crystal, symmetry, system, measured, method, remark, result
ferroelectric LiTaO3, R3c, -, "bulk modulus 126.36 GPa (trigonal, 298 K, Hill average of measured adiabatic single-crystal elastic constants)", r²SCAN, -, bulk modulus B_0 134 GPa
cesium niobium chloride (Cs₃NbCl₈), #186, -, -, r²SCAN+rVV10, -, E_form -2.0 eV/atom
tantalum aluminum silicide (Ta₃Al₂Si₄), #5, -, -, r²SCAN, -, shear modulus of elasticity 132 GPa; tensile modulus 317 GPa
intermetallic Fe₅Ni₄, #139, -, -, r²SCAN, -, bulk modulus B_0 192 GPa
potassium hexafluorohafnate (K₂HfF₆), #225, -, -, r²SCAN, -, E_form -3.6 eV/atom
indium telluride (In₃Te₂), #166, -, -, r²SCAN, -, shear modulus of elasticity 19 GPa; tensile modulus 47 GPa
potassium lithium aluminum hydride (K₂LiAlH₆), #166, -, -, HSE, -, calculated min. direct gap 4.05 eV
gallium bismuth antimonide (Ga₂BiSb), #122, (116) face, -, r²SCAN+rVV10, -, surface energy 0.7 J/m²
indium vanadate (InVO₄), #2, -, -, r²SCAN, -, E_form -2.2 eV/atom
zinc vanadium sulfide (ZnV₂S₄), #227, -, -, r²SCAN, -, magnetic moment 0.0 Bohr magnetons per atom
intermetallic V₂MnGa, #71, -, -, r²SCAN, -, volume per atom 14 Å^3/atom
magnesium vanadium oxide (MgV₂O₅), #63, "gap: own, wavelength: 589, thickness: 500", -, r²SCAN+U with independent particles and r²SCAN+U's gap, -, abs. coeff. (589 nm) 0.00 per μm; maximum theoretical power conversion efficiency (PCE) of a solar absorber layer 500 nm thick 12.4 %; high-frequency dielectric constant ε_∞ in the independent-particle approximation 4.15
NaCl-type calcium telluride, -, -, -, r²SCAN, -, calculated min. direct gap 3.06 eV
Ag₂CdSiSe₃S, #1, (101) face, -, r²SCAN, -, surface energy 0.3 J/m²
TlGeS₂, #62, -, -, G0W0@r²SCAN, -, "minimum direct G0W0 band gap (r2SCAN starting point) 2.65 eV; ΔE_g (direct minus fundamental, G0W0 from r²SCAN) 0.08 eV"
Rb2AlH5, Pnma, -, -, r²SCAN, -, mean reaction energy for full H₂ release 0.99 eV per molecule; total mass fraction releasable as H₂ 2.48 %
Ba₂NF, #166, -, -, AFQMC on cohesion (with the RPA's size correction), -, E_coh (AFQMC) 4.295 eV/atom; ratio of the correlation contribution to the total cohesive energy 45 %
titanium ruthenium oxide (TiRuO₄), #65, (130) face, -, r²SCAN, -, surface energy 1.2 J/m²
K2TeBr4, I4/mmm, -, -, AFQMC on cohesion (with the RPA's size correction), -, E_coh (AFQMC) 2.685 eV/atom; ratio of the correlation contribution to the total cohesive energy 42 %
Sb₂TeBr, #166, -, -, r²SCAN+rVV10, -, mass density 5.54 g cm⁻³; energy relative to competing phases 29 meV atom⁻¹; cohesive energy (E_coh) 2.66 eV/atom
diselenium diiodide (Se₂I₂), #41, (101) face, -, r²SCAN+rVV10, -, surface energy 0.2 J/m²
tantalum chromium carbide (Ta₂Cr₂C₃), #12, -, -, r²SCAN, -, E_form -0.4 eV/atom
Mg₂SnGeN₄, #31, (010) face, -, r²SCAN, -, surface energy 1.4 J/m²
potassium ferrate (K₂FeO₄), #62, -, -, r²SCAN+U, -, calculated E_gap 2.1 eV
silicon (Si), -, -, -, r²SCAN, -, E_form 0.0 eV/atom
Ta2Ga, I4/mcm, -, -, r²SCAN, -, volume per atom 17 Å^3/atom
rubidium copper bromide (RbCu₂Br₃), #63, -, -, G0W0@HSE06, -, "minimum direct G0W0 band gap (HSE06 starting point) 3.79 eV; smallest vertical gap relative to the band gap E_g, both from HSE06-based G₀W₀ 0.05 eV"
intermetallic ErMnAl, #74, -, -, r²SCAN, -, volume per atom 19 Å^3/atom
intermetallic RbIn₄, #139, (213) face, -, r²SCAN, perhaps lowered by a distortion, surface energy 0.5 J/m²
lithium iron phosphide (LiFeP), #129, no spin, -, r²SCAN, -, E_form -0.5 eV/atom
barium manganese oxide (Ba₂MnO₄), #62, -, -, r²SCAN, -, bulk modulus B_0 72 GPa
zinc aluminum sulfide (Zn₃Al₂S₆), #146, -, -, HSE, -, E_form -1.1 eV/atom